Simulation summary

compound & symmetry & case & functional & remark & result \\
\hline
WSi$_2$O$_6$ & C2/c & (001) facet, 4.8 Å thick & HSE06 & - & nearest-neighbor distance averaged over all atoms 1.688 angstrom; film thickness t from the outermost nuclear positions 4.213 angstrom; shortest interatomic contact 1.593 angstrom \\
W$_2$S$_3$Se & P2/m & - & rev-vdW-DF2 & - & volume per atom 18.6 Å³/atom \\
La$_2$C$_2$N$_4$O & C2/c & Ca$_\text{La}$, 1 out of 8 & HSE06 & - & theoretical largest E$_g$ near the Fermi energy 4.558 eV; theoretical ε(lowest unoccupied) − ε(highest occupied) 0.000 eV \\
Cu$_2$La & I4$_1$/amd & (110) facet, 12.7 Å thick & r2SCAN+SOC & doubtful: it includes the strain energy of another functional's geometry & surface formation energy 1.03 J/m2 \\